Computed values

According to DFT-PBEsol, a W substitutional on Nb in orthorhombic NbVO4 in Pmma, #51 (1 in 4) (remark: doubtful: the moment doesn't fit the electron count, so bands are partly filled on this k-mesh) has a density of states within about 0.4 eV of the Fermi level of 0.391 states/eV per atom, a spin polarisation near the Fermi level of 22.37 %, a net spin moment of the cell of 7.941 μB and a largest spin moment on one atom of 1.246 μB.

According to rVV10, a neutral S vacancy (site 4 of 8) in monoclinic MoW2TaS8 in Cm, #8 (24-atom cell) (remark: doubtful: it relaxed to a cell whose proportions differ from the given one's by over 8%) has a density of states within about 0.4 eV of the Fermi level of 0.226 states/eV per atom.

According to r2SCAN+SOC, a Cd substitutional on In in cubic InPdZr6 in Pm-3, #200 (1 in 4) has a density of states within about 0.4 eV of the Fermi level of 1.040 states/eV per atom.

According to DFT-r2SCAN, a neutral N interstitial in cubic Mn4WNb in F-43m, #216 (24-atom cell) has a density of states within about 0.4 eV of the Fermi level of 0.951 states/eV per atom, a spin polarisation near the Fermi level of 24.83 %, a net spin moment of the cell of 25.58 μB and a largest spin moment on one atom of 2.473 μB.

According to optPBE-vdW, hexagonal Zn2Ag8SrBa in P-6m2, #187 has a density of states within about 0.4 eV of the Fermi level of 0.404 states/eV per atom and an energy of mixing from SrAg4Zn and BaAg4Zn in the P-6m2 structure of 0.345 meV/atom.

At the BEEF-vdW level, an Au substitutional on Pt in rhombohedral PtMg2Sr in R3m, #160 (1 in 8) shows a density of states within about 0.4 eV of the Fermi level of 0.575 states/eV per atom.

At the DFT-r2SCAN level, tetragonal GaInLa2 in P4/mmm, #123 shows a density of states within about 0.4 eV of the Fermi level of 0.590 states/eV per atom.

At the DFT (LDA) level, Cd substituting for Ag in Ag2NiGaF8 in Cmmm (1 in 4) shows a density of states within about 0.4 eV of the Fermi level of 0.480 states/eV per atom, a spin polarisation near the Fermi level of -27.35 %, a net spin moment of the cell of 3.823 μB and a largest spin moment on one atom of 1.697 μB.

According to DFT-HSE06, hexagonal Ga4Pt6Sr in P-6m2, #187 has a density of states within about 0.4 eV of the Fermi level of 0.296 states/eV per atom.

According to DFT (LDA), CuO in P42/mmc has a density of states within about 0.4 eV of the Fermi level of 0.573 states/eV per atom.

According to vdW-DF3-opt1, neutral antisite Cd on the As sublattice in tetragonal cadmium silicon arsenide (CdSiAs2) in P-4m2, #115 (32-atom cell) has a density of states within about 0.4 eV of the Fermi level of 0.230 states/eV per atom.

At the DFT-r2SCAN level, orthorhombic AgBa2O3 in Immm, #71 shows a density of states within about 0.4 eV of the Fermi level of 0.115 states/eV per atom.